Computed values

Y2IrPd3In2 (No. 156); r²SCAN; interband imaginary permittivity ε″ at 3 eV: 8.7; interband imaginary permittivity ε″ at 5 eV: 7.2